First-principles data

| Crystal | Symmetry | Functional | Result |
|---|---|---|---|
| RbSbCl₆ | C2/c | r²SCAN+rVV10 | nearest-neighbour bond length d(Sb–Cl) 2.39 Å; nearest-neighbour bond length d(Rb–Cl) 3.49 Å |
| C₅H₄CdN₂O₅ | P2₁/c | r²SCAN+rVV10 | nearest-neighbour bond length d(O–H) 0.97 Å; nearest-neighbour bond length d(N–H) 1.04 Å; nearest-neighbour bond length d(C–H) 1.08 Å; nearest-neighbour bond length d(C–O) 1.25 Å; nearest-neighbour bond length d(C–N) 1.32 Å; nearest-neighbour bond length d(Cd–N) 2.24 Å |
| Ba3Pd2Zn2 | Immm | DFT-r2SCAN | nearest-neighbour bond length d(Pd–Zn) 2.60 Å; nearest-neighbour bond length d(Ba–Zn) 3.34 Å |
| C₁₀H₁₀Cl₂N₂ | P1̄ | r²SCAN+rVV10 | nearest-neighbour bond length d(C–H) 1.08 Å; nearest-neighbour bond length d(C–N) 1.31 Å; first-neighbor distance r(C–C) 1.39 Å; nearest-neighbour bond length d(C–Cl) 1.73 Å |
| Ce3ONS2 | C2/m | DFT-r2SCAN | nearest-neighbour bond length d(Ce–N) 2.20 Å; nearest-neighbour bond length d(Ce–O) 2.37 Å; nearest-neighbour bond length d(Ce–S) 2.88 Å |
| MgMnRhCu | I4̄m2 | DFT-r2SCAN | nearest-neighbour bond length d(Mg–Cu) 2.65 Å; nearest-neighbour bond length d(Mg–Rh) 2.65 Å; nearest-neighbour bond length d(Mn–Rh) 2.65 Å |
| Li₂AgMnBr₆ | P1 | r²SCAN+U+rVV10 | nearest-neighbour bond length d(Mn–Br) 2.57 Å; nearest-neighbour bond length d(Li–Br) 2.63 Å; nearest-neighbour bond length d(Ag–Br) 2.67 Å |
| Y2TiRuSi2 | P-4m2 | DFT-r2SCAN | nearest-neighbour bond length d(Ru–Si) 2.57 Å; nearest-neighbour bond length d(Ti–Si) 2.57 Å; nearest-neighbour bond length d(Y–Si) 2.94 Å |
| SrZnIn | Pnma | DFT-r2SCAN | nearest-neighbour bond length d(Zn–In) 2.80 Å; nearest-neighbour bond length d(Sr–Zn) 3.33 Å |
| HfTaV₄ | F4̄3m | DFT-r2SCAN | first-neighbor distance r(V–V) 2.55 Å; nearest-neighbour bond length d(Ta–V) 2.98 Å; nearest-neighbour bond length d(Hf–V) 2.99 Å |
| NaAuH3 | P-1 | r²SCAN+rVV10 | first-neighbor distance r(H–H) 0.78 Å; nearest-neighbour bond length d(Au–H) 1.64 Å; nearest-neighbour bond length d(Na–H) 2.22 Å |
| NaBiMnCl₆ | P3̄1c | r²SCAN+U+rVV10 | nearest-neighbour bond length d(Mn–Cl) 2.54 Å; nearest-neighbour bond length d(Bi–Cl) 2.72 Å; nearest-neighbour bond length d(Na–Cl) 2.81 Å |
| Na₃Y₃US₈ | R3̄m | DFT-r2SCAN | nearest-neighbour bond length d(U–S) 2.72 Å; nearest-neighbour bond length d(Y–S) 2.75 Å; nearest-neighbour bond length d(Na–S) 2.93 Å |
| TiPt₃Zn₂ | P3̄m1 | DFT-r2SCAN | nearest-neighbour bond length d(Ti–Pt) 2.62 Å; nearest-neighbour bond length d(Pt–Zn) 2.65 Å |
| ZrFeCoGe₂ | I4̄m2 | DFT-r2SCAN | nearest-neighbour bond length d(Co–Ge) 2.38 Å; nearest-neighbour bond length d(Fe–Ge) 2.38 Å; nearest-neighbour bond length d(Zr–Ge) 2.92 Å |
| K₆PuO₆ | R3̄ | r²SCAN+U | nearest-neighbour bond length d(Pu–O) 2.10 Å; nearest-neighbour bond length d(K–O) 2.62 Å |
| V3W3Mo2 | Immm | DFT-r2SCAN | nearest-neighbour bond length d(V–W) 2.65 Å; first-neighbor distance r(Mo–Mo) 2.68 Å |
| FrMgPO₄·6H₂O | F4̄3m | DFT-r2SCAN | nearest-neighbour bond length d(H–O) 0.99 Å; nearest-neighbour bond length d(P–O) 1.55 Å; nearest-neighbour bond length d(Mg–O) 2.07 Å; nearest-neighbour bond length d(Fr–O) 3.57 Å |
| VPd9Cu2 | P4/mmm | DFT-r2SCAN | nearest-neighbour bond length d(Pd–Cu) 2.70 Å; first-neighbor distance r(Pd–Pd) 2.72 Å; nearest-neighbour bond length d(V–Pd) 2.72 Å |
| Ag2ZnF6 | P21/c | DFT-r2SCAN | nearest-neighbour bond length d(Zn–F) 1.98 Å; nearest-neighbour bond length d(Ag–F) 2.10 Å |
| LaAgGa | Pmma | DFT-r2SCAN | first-neighbor distance r(Ga–Ga) 2.52 Å; nearest-neighbour bond length d(Ag–Ga) 2.65 Å; nearest-neighbour bond length d(La–Ga) 3.27 Å |
| CH₅ClN₆ | P2₁/c | r²SCAN+rVV10 | nearest-neighbour bond length d(H–N) 1.03 Å; first-neighbor distance r(N–N) 1.28 Å; nearest-neighbour bond length d(C–N) 1.32 Å; nearest-neighbour bond length d(H–Cl) 2.01 Å |
| TiGa2Al | I-4m2 | DFT-r2SCAN | nearest-neighbour bond length d(Ga–Al) 2.66 Å; nearest-neighbour bond length d(Ti–Ga) 2.66 Å |
| La₂MgAl₇ | P4̄m2 | DFT-r2SCAN | first-neighbor distance r(Al–Al) 2.55 Å; nearest-neighbour bond length d(Mg–Al) 2.72 Å; nearest-neighbour bond length d(La–Al) 3.34 Å |
| RhIrGe₂ | Pmn2₁ | DFT-r2SCAN | nearest-neighbour bond length d(Ir–Ge) 2.48 Å; nearest-neighbour bond length d(Rh–Ge) 2.48 Å |
| TlScP2Se7 | C2 | r²SCAN+rVV10 | nearest-neighbour bond length d(P–Se) 2.18 Å; nearest-neighbour bond length d(Sc–Se) 2.67 Å; nearest-neighbour bond length d(Tl–Se) 3.38 Å |
| LaPt₂As₂ | I4/mmm | DFT-r2SCAN | nearest-neighbour bond length d(Pt–As) 2.52 Å; nearest-neighbour bond length d(La–As) 3.32 Å |
| Sc₆Cu₁₆Al₇ | Fm3̄m | DFT-r2SCAN | nearest-neighbour bond length d(Cu–Al) 2.43 Å; nearest-neighbour bond length d(Sc–Cu) 2.84 Å |
| Al₂TiBr₈ | C2/c | r²SCAN+U+rVV10 | nearest-neighbour bond length d(Al–Br) 2.26 Å; nearest-neighbour bond length d(Ti–Br) 2.72 Å |
| C6H18I2N2 | P21/c | r²SCAN+rVV10 | nearest-neighbour bond length d(H–N) 1.03 Å; nearest-neighbour bond length d(C–H) 1.09 Å; nearest-neighbour bond length d(H–I) 2.56 Å |
| TlSr₂LaS₄ | P2/m | r²SCAN+rVV10 | nearest-neighbour bond length d(La–S) 2.89 Å; nearest-neighbour bond length d(Sr–S) 2.93 Å; nearest-neighbour bond length d(Tl–S) 3.08 Å |
| Ba₂IrF₈ | C2/m | DFT-r2SCAN | nearest-neighbour bond length d(Ir–F) 1.91 Å; nearest-neighbour bond length d(Ba–F) 2.56 Å |